| Compound | Symmetry | Functional | Volume [Å³/atom] |
|---|---|---|---|
| Sr6AsP2I3 | C2/m | r2SCAN+rVV10 | 35 |